* Zr2Se3S (Pmn2_1, no. 31), at T = 600 K: r2SCAN+rVV10 median speed (heat carriers along the best direction) 2.5 km/s, median lifetime (heat carriers along the best direction) 6.5 ps